Relaxed structures from a DFT study of these cases:
- solid Cu(C14H20O2)2 (C14H20O2 has SMILES CC(C)(C)C1=CC=C(C(C)(C)C)C(=O)C1=O); molecular crystal
- gaseous Cu(C14H20O2)2 (C14H20O2 has SMILES CC(C)(C)C1=CC=C(C(C)(C)C)C(=O)C1=O)

They can include metastable forms, forms that only their symmetry keeps from distorting, and reference structures, such as a clean host or a free molecule. Many lattices were held, and may come from another functional.

The crystal (Cu(C14H20O2)2, net moment 2 μB), relaxed in rev-vdW-DF2 with the lattice free:
{"group": "P2_1/c", "cell": {"a": 9.84, "b": 11.503, "c": 11.858, "beta": 95.78}, "sites": [["C", "4e", 0.0089, 0.6464, 0.8901], ["C", "4e", 0.032, 0.6453, 0.4499], ["C", "4e", 0.1066, 0.7491, 0.401], ["C", "4e", 0.1452, 0.7182, 0.2816], ["C", "4e", 0.2365, 0.7236, 0.9781], ["C", "4e", 0.2509, 0.1645, 0.3679], ["C", "4e", 0.2609, 0.6179, 0.0322], ["C", "4e", 0.3437, 0.6929, 0.4978], ["C", "4e", 0.3723, 0.2211, 0.1981], ["C", "4e", 0.3728, 0.0145, 0.2648], ["C", "4e", 0.3773, 0.1417, 0.3036], ["C", "4e", 0.384, 0.5906, 0.1008], ["C", "4e", 0.4701, 0.7209, 0.5686], ["C", "4e", 0.4915, 0.6678, 0.1207], ["Cu", "2b", 0.5, 0, 0], ["H", "4e", 0.0011, 0.6662, 0.5345], ["H", "4e", 0.025, 0.1216, 0.5273], ["H", "4e", 0.0519, 0.7021, 0.2241], ["H", "4e", 0.0563, 0.5699, 0.8538], ["H", "4e", 0.0611, 0.1242, 0.1062], ["H", "4e", 0.0827, 0.1692, 0.6668], ["H", "4e", 0.0973, 0.5676, 0.4571], ["H", "4e", 0.1584, 0.1334, 0.3164], ["H", "4e", 0.1827, 0.5505, 0.0227], ["H", "4e", 0.2011, 0.7097, 0.7457], ["H", "4e", 0.2094, 0.64, 0.2833], ["H", "4e", 0.2385, 0.2427, 0.8861], ["H", "4e", 0.2596, 0.1168, 0.4489], ["H", "4e", 0.2782, 0.5011, 0.7087], ["H", "4e", 0.2849, 0.1979, 0.1366], ["H", "4e", 0.3625, 0.187, 0.7219], ["H", "4e", 0.3741, 0.5458, 0.8372], ["H", "4e", 0.3918, 0.5037, 0.1381], ["H", "4e", 0.4597, 0.5073, 0.7169], ["H", "4e", 0.4664, 0.2113, 0.1558], ["O", "4e", 0.3379, 0.5879, 0.4555], ["O", "4e", 0.4397, 0.1374, 0.9196]]}

A free molecule (28 C, 1 Cu, 40 H and 4 O atoms, net moment 1 μB), relaxed in rev-vdW-DF2:
73
pbc="F F F"
H -1.977 3.909 -4.183
H 0.384 4.398 -4.147
H 1.977 -3.909 4.183
H -0.384 -4.398 4.147
H -3.843 2.779 -4.752
H -4.116 4.004 -3.478
H -5.273 2.673 -3.702
H -3.252 0.381 -4.115
H -4.745 0.351 -3.139
H -3.188 -0.105 -2.397
H -3.582 1.666 -0.555
H -5.133 2.092 -1.329
H -3.916 3.359 -1.018
H 3.036 1.183 -2.302
H 4.305 2.225 -3
H 2.953 1.665 -4.02
H 2.561 4.105 -4.653
H 3.885 4.57 -3.562
H 2.288 5.33 -3.38
H 2.642 2.954 -0.46
H 2.289 4.643 -0.923
H 3.917 3.966 -1.19
H 3.843 -2.779 4.752
H 4.116 -4.004 3.478
H 5.273 -2.673 3.702
H 3.252 -0.381 4.115
H 4.745 -0.351 3.139
H 3.188 0.105 2.397
H 3.582 -1.666 0.555
H 5.133 -2.092 1.329
H 3.916 -3.359 1.018
H -3.036 -1.183 2.302
H -4.305 -2.225 3
H -2.953 -1.665 4.02
H -2.561 -4.105 4.653
H -3.885 -4.57 3.562
H -2.288 -5.33 3.38
H -2.642 -2.954 0.46
H -2.289 -4.643 0.923
H -3.917 -3.966 1.19
O -1.445 0.726 -1.008
O 1.067 1.247 -0.97
O 1.445 -0.726 1.008
O -1.067 -1.247 0.97
C -1.363 3.329 -3.494
C 0.031 3.618 -3.472
C 1.363 -3.329 3.494
C -0.031 -3.618 3.472
C -1.064 1.666 -1.831
C 0.368 1.963 -1.809
C 1.064 -1.666 1.831
C -0.368 -1.963 1.809
C -1.958 2.367 -2.696
C 0.936 2.966 -2.652
C 1.958 -2.367 2.696
C -0.936 -2.966 2.652
C -4.204 2.933 -3.722
C -3.666 0.576 -3.113
C -4.052 2.306 -1.314
C 3.226 2.003 -3.007
C 2.801 4.384 -3.615
C 2.84 3.733 -1.208
C 4.204 -2.933 3.722
C 3.666 -0.576 3.113
C 4.052 -2.306 1.314
C -3.226 -2.003 3.007
C -2.801 -4.384 3.615
C -2.84 -3.733 1.208
C -3.453 2.053 -2.714
C 2.432 3.271 -2.624
C 3.453 -2.053 2.714
C -2.432 -3.271 2.624
Cu 0 0 0

A free molecule (28 C, 1 Cu, 40 H and 4 O atoms, net moment 1 μB), relaxed in rev-vdW-DF2:
73
pbc="F F F"
H 3.073 2.466 4.588
H 3.951 3.693 2.707
H -3.317 -2.27 -4.519
H -3.707 -3.889 -2.776
H 1.759 1.851 6.259
H 2.963 0.575 5.916
H 1.472 0.185 6.804
H -0.746 0.241 5.734
H -0.929 0.507 3.978
H -0.477 1.865 5.047
H 0.772 -1.383 3.523
H 0.909 -1.635 5.283
H 2.374 -1.334 4.312
H 1.617 4.834 -0.167
H 1.488 3.365 -1.176
H 2.576 4.691 -1.663
H 3.787 5.344 1.095
H 4.639 5.174 -0.457
H 5.182 4.235 0.95
H 4.553 3.097 -1.78
H 3.491 1.739 -1.317
H 4.972 2.077 -0.379
H 0.258 0.554 -3.814
H 0.205 -0.743 -5.041
H -0.062 0.953 -5.523
H -1.92 1.787 -3.172
H -2.218 2.146 -4.896
H -3.464 1.309 -3.933
H -2.007 -1.346 -6.186
H -3.497 -0.451 -5.767
H -2.168 0.375 -6.608
H -1.031 -5.251 -0.736
H -0.642 -4.034 0.512
H -1.589 -5.485 0.942
H -3.444 -5.635 -1.441
H -3.944 -5.734 0.26
H -4.744 -4.574 -0.825
H -2.517 -2.536 1.467
H -4.196 -2.756 0.896
H -3.423 -4.009 1.903
O 0.194 0.27 1.886
O 1.484 1.201 -0.143
O -0.838 0.249 -1.703
O -0.84 -1.72 -0.039
C 2.681 2.207 3.604
C 3.19 2.941 2.494
C -2.815 -2.099 -3.565
C -3.055 -3.049 -2.532
C 1.225 1.012 2.169
C 1.841 1.676 1.015
C -1.461 -0.822 -2.102
C -1.605 -1.866 -1.082
C 1.716 1.221 3.494
C 2.79 2.731 1.186
C -2.012 -0.983 -3.411
C -2.495 -2.969 -1.269
C 1.885 0.792 5.984
C -0.345 0.786 4.865
C 1.311 -1.07 4.427
C 2.18 4.131 -0.801
C 4.292 4.624 0.431
C 4.135 2.538 -0.928
C -0.246 0.212 -4.728
C -2.378 1.407 -4.095
C -2.4 -0.377 -5.838
C -1.412 -4.731 0.158
C -3.777 -5.039 -0.577
C -3.245 -3.273 1.103
C 1.151 0.445 4.682
C 3.346 3.499 -0.011
C -1.766 0.051 -4.508
C -2.732 -3.994 -0.163
Cu 0 0 0
